Simulation summary

| formula | case | theory | remark | dissociation constant (pKa, 25 °C) |
|---|---|---|---|---|
| protolytic equilibrium [Si(C2O4)2(H2O)2] ⇌ [Si(C2O4)2(OH)(H2O)]⁻ + H⁺ in aqueous medium | ligand, in any protonation state: oxalate | r²SCAN-D4/SMD//B3LYP-D4 with 12 explicit outer waters | the same calculation in ωB97M-V/SMD missed its lab check; the method's mean absolute error on like measurements is 2.6 log units | 2.9 |
| the aqueous equilibrium [Fe(H2O)6]²⁺ ⇌ [Fe(OH)(H2O)5]⁺ + H⁺ | - | PBE0-D3(BJ)/SMD//B3LYP-D4 with 12 explicit outer waters | the same calculation in ωB97M-V/SMD missed its lab check; the method's mean absolute error on like measurements is 2.2 log units | 5.7 |